Computed values

r²SCAN run on BiSb3Te6, I replacing Te (I_Te) (site 2 of 6) in a sheet, substituted fraction x = 1/12 (remark: doubtful) finished: work function Φ = 4.34 eV